With GGA-PBEsol, we obtain for AgCuPdAl in F-43m (on the lattice of AgCuPdSn) an elastic constant C44 of 48.06 GPa and a Poisson's ratio (Hill average) of 0.403. With DFT-LDA, we obtain for ZrTiPb2 in Pmma (+1% uniaxial strain along [100]) a volume of 21.4 Å³/atom. Calculations on Zn7S4Se3 in R3m with r2SCAN meta-GGA yield a volume of 20.9 Å³/atom. With r2SCAN meta-GGA, we obtain for NbZrTaSe6 in P3m1 a calculated band gap of 0.00 eV. Calculations on PbCdS2 in R-3m with GGA-PBEsol yield a density of 7.058 g/cm³, a mean distance to the nearest neighbour of 2.780 Å, a lattice constant a of 4.000 Å, a lattice constant c of 19.55 Å and a mean distance from the Cd site to its 6 nearest neighbours of 2.730 Å. With WC, we obtain for HfMoN2 in P-6 (+2% uniaxial strain along [0001]) a volume of 11.7 Å³/atom. Calculations on HfZrRuN3 in P21/m (on the lattice of HfZrNbN3) with GGA-PBE yield a calculated band gap of 0.00 eV. Calculations on Nb2AsP in Imm2 (+1% biaxial strain in the (001) plane, other dimensions held) with PET-MAD-S 1.6 (machine-learned potential) yield an energy relative to the unstrained cell of 4.150 meV/atom and a mean in-plane stress, positive in tension of 3.891 GPa. With PET-OMat-S (machine-learned potential), we obtain for YAlN2 in R-3m a bulk modulus of 177 GPa. With GGA-PBE, we obtain for cubic perovskite RbCdF3 a static permittivity of 16.1. Calculations on SnSi5 in P3m1 with GGA-PBE (remark: without LO-TO splitting) yield a top optical phonon of 477 cm-1. Calculations on W2Se3S in Cm (-3% biaxial strain in the (100) plane) with PET-OMat-S+D3(BJ) (machine-learned potential) yield an energy relative to the unstrained cell of 26.56 meV/atom and a mean in-plane stress, positive in tension of -7.704 GPa. With GFN1-xTB (tight binding), we obtain for Si2GeSn in R3m (+0.8% uniaxial strain along [1-100]) (remark: without LO-TO splitting) a top optical phonon of 379 cm-1. With GGA-PBE, we obtain for WMoSe2Te2 in P-6m2 (-1.2% biaxial strain in the (0001) plane) (remark: doubtful: it includes the strain energy of another functional's geometry) an energy relative to the unstrained cell of 21.37 meV/atom. Calculations on Ru2Co2PtAl5 in P4mm (+2.4% uniaxial strain along [001]) with GGA-PBE yield a density of states within about 0.2 eV of the Fermi level of 0.413 states/eV per atom, a spin polarisation near the Fermi level of 7.18 %, a largest spin moment on one atom of 0.363 μB, an energy relative to the unstrained cell of 5.213 meV/atom and a uniaxial stress, positive in tension of 5.301 GPa. With GGA-PBE, we obtain for SnWO5 in Pmn21 (+1.6% uniaxial strain along [001]) a hole mass (harmonic mean over directions) of 2.305 m_e, an energy relative to the unstrained cell of 1.375 meV/atom and a uniaxial stress, positive in tension of 2.069 GPa. Calculations on Mo4Se5S3 in Cm (+0.5% uniaxial strain along [010]) with r²SCAN+D3(BJ) (remark: doubtful) yield a mean electron mass of 0.71 m_e. With GGA-PBE, we obtain for Mn2FeCo in P4/mmm (remark: doubtful: it includes the strain energy of another functional's geometry) an energy of formation of 0.05 eV/atom. Calculations on Ti3AlN4 in C2/m (on the lattice of Sc3AlN4) with WC yield a calculated band gap of 0.00 eV. With HSE06@PBE, we obtain for SnGeSi4N8 in Pm a calculated band gap of 4.07 eV. With revPBE+D3(BJ), we obtain for Cd3Hg2S4Se in R3m (remark: without LO-TO splitting) a top optical phonon of 296 cm-1. Calculations on WMo2CrN4 in P3m1 (-0.5% biaxial strain in the (0001) plane) with MACE-MPA-0 (machine-learned potential) yield an energy relative to the unstrained cell of 1.129 meV/atom and a mean in-plane stress, positive in tension of -3.782 GPa. With MACE-MPA-0+D3(BJ) (machine-learned potential), we obtain for GaAl2B2As5 in Imm2 (-2% uniaxial strain along [100]) a lowest optical phonon at the zone centre (negative if imaginary) of 62.62 cm⁻¹. Calculations on CsCl-type MgLu with GGA-PBEsol yield a density of states within about 0.2 eV of the Fermi level of 1.122 states/eV per atom and a mean Fermi velocity of 3.800 10⁵ m/s.